{"compound": "polar orthorhombic HfO2", "space_group": "Pca21", "system": "La substituting for Hf, charge +1, spin 1, about C1 symmetry, nucleus: O with 2 Hf at 2.02 to 2.13 Å, 1 O at 2.29 Å and 1 La at 2.49 Å, 2.29 Å from the atom with the most spin", "method": "r²SCAN on HSE06 geometries", "remark": "a lower, rearranged state exists; the defect's images may have set the spin's place; the electron may be partly the host's own; in a test radical the isotropic part was over 25% off the all-electron value", "isotropic part of the ¹⁷O hyperfine tensor [MHz]": -30.4, "¹⁷O dipolar hyperfine coupling T (A∥ = a_iso + 2T) [MHz]": -29.4}
{"compound": "α-cristobalite SiO2(101) surface with 4.9 single silanol groups per nm²", "system": "band of the O-H stretch of hydrogen-bonded OH bonded to Hf and Si (one mode per cell) at the reacting site before the step O-HfCl3* + H2Se → O-HfCl2(SeH)* + HCl (earlier: HfCl4 binds at O-H and loses Cl as HCl), 1.6 nm² cell", "method": "r²SCAN+rVV10", "remark": "such values missed their lab check in r2SCAN+rVV10", "harmonic wavenumber [cm^-1]": 3537, "harmonic wavenumber after deuteration (H → D) [cm^-1]": 2576}